Within r2SCAN, Pb2ZrCrO6 in Pmm2 is found to have a net magnetic moment of 0.00 μB/atom. Within SevenNet-l3i5 (machine-learned potential), Sr2HfSnO6 in P4/m is found to have a formation energy of -2.81 eV/atom. PtPdGeSi in Pmc21 was studied in SevenNet-0 (machine-learned potential), where its lowest optical phonon at the zone centre (negative if imaginary) equals 23.65 cm⁻¹. Within PBE, WTaS3Se in P3m1 (on the lattice of WReS3Se) is found to have a density of states within about 0.2 eV of the Fermi level of 0.405 states/eV per atom.